DFT results

compound & system & functional & remark & frozen-geometry removal energy E$_{rem}$ of neutral Cl [eV] \\
\hline
(111)-oriented Si slab with one Si-H bond per top atom, to which 0.9 HCl per nm² is then added & recoil ejection of Cl from the surface, kick along the outward normal to the Cl atom, which has 1 Cl-Si bond to the surface and lies 0.15 Å below the highest atom, 1.15 nm² cell at 0 K & PBEsol on r2SCAN geometries & the same calculation in r2SCAN missed its lab check on differences between elements' cohesive energies & 4.43 \\